PBE0-D3(BJ) run on gas-phase reaction Al(CH2CHCH2)Cl2 → AlHCl2 + CH2CCH2 (remark: not checked against measurements) finished: heat of reaction, ΔH, at 298 K = 179.9 kJ mol⁻¹, reaction entropy at 298 K and 1 bar = 149 J/(mol K)
ωB97M-V//ωB97X-D3(BJ) run on gas-phase dissociation Cu(OH)(Me-amd)⁻ (rearranged) → Cu(OH)⁻ + Me-amd, Me-amd: N,N'-dimethylacetamidinato (remark: not checked against measurements; the double hybrid and the other functionals disagree) finished: energy change on dissociation at 0 K = 3.87 eV